Computed values

CGe<sub>3</sub>Si<sub>6</sub>Sn<sub>2</sub> (C2)
functional: DFT-r2SCAN
energy of mixing ΔE<sub>mix</sub> (reference states: Si<sub>6</sub>CGe<sub>5</sub> and Si<sub>6</sub>CSn<sub>5</sub>, both in space group C2): 17.99 meV per atom